Calculations on Cu₃Ag (space group Pmm2) with SevenNet-l3i5 (machine-learned potential) yield an arithmetic mean of the Voigt and Reuss shear moduli of 31.40 GPa, a Hill-averaged Young's modulus of 86.94 GPa, a Poisson's ratio ν_H in the Hill approximation of 0.384, a longitudinal sound velocity v_l (polycrystalline) of 4.259 km s⁻¹, a S-wave velocity of the polycrystalline material of 1.846 km s⁻¹ and an elastic Debye temperature θ_D of 261.1 K.
With GAM, we obtain for Pb₄SSe₂Te (space group R3m) (ordered R3m structure with 20% unlike-atom pairs) a calculated band gap E_g of 0.64 eV.